First-principles data

According to DFT-HSE06, SnTi2N [P6_3/mmc, #194] has a density of states within about 0.2 eV of the Fermi level of 0.537 states/eV per atom.
According to SOGGA, a (10-10)-oriented SnZnYb surface [P6_3mc, #186] (15.9-Å-thick slab) (remark: doubtful) has a density of states within about 0.2 eV of the Fermi level of 0.425 states/eV per atom.
At the DFT-r2SCAN level, TiPtAu [P4/nmm] shows a density of states within about 0.2 eV of the Fermi level of 0.395 states/eV per atom.
According to AM05, Co4PdNi [Amm2] has a density of states within about 0.2 eV of the Fermi level of 0.899 states/eV per atom, a spin polarisation near the Fermi level of -66.47 % and a largest spin moment on one atom of 1.702 μB.
According to LDA (VWN), Rh3Cr [Pm-3m, #221] has a density of states within about 0.2 eV of the Fermi level of 0.972 states/eV per atom, a mean Fermi velocity of 4.707 10⁵ m/s, a spin polarisation near the Fermi level of 39.53 % and a largest spin moment on one atom of 1.588 μB.
At the DFT-r2SCAN level, a (1 0 1)-oriented Al5CoRu4 surface [P4/mmm, #123] (11.6-Å-thick slab) shows a density of states within about 0.2 eV of the Fermi level of 0.723 states/eV per atom.
According to DFT-HSE06, Zn2IrY3Mg3 [P-62m, #189] has a density of states within about 0.2 eV of the Fermi level of 0.836 states/eV per atom.
At the DFT-HSE06 level, a (1 1 0)-oriented Ni2Pt2W surface [C2/m, #12] (9.5-Å-thick slab) shows a density of states within about 0.2 eV of the Fermi level of 0.489 states/eV per atom.
According to DFT-r2SCAN, MnSmSi [P4/nmm, #129] (remark: doubtful: it relaxed to a cell whose proportions differ from the given one's by over 8%) has a density of states within about 0.2 eV of the Fermi level of 1.833 states/eV per atom, a spin polarisation near the Fermi level of 65.47 % and a largest spin moment on one atom of 5.749 μB.
At the DFT-HSE06 level, NiZrSi [Imm2, #44] shows a density of states within about 0.2 eV of the Fermi level of 0.491 states/eV per atom.
According to r2SCAN+SOC, a (0 0 1)-oriented Te surface [Pm-3m, #221] (13.0-Å-thick slab) has a density of states within about 0.2 eV of the Fermi level of 0.511 states/eV per atom.
At the DFT-r2SCAN level, InAgY4 [P4/mmm, #123] shows a density of states within about 0.2 eV of the Fermi level of 1.256 states/eV per atom.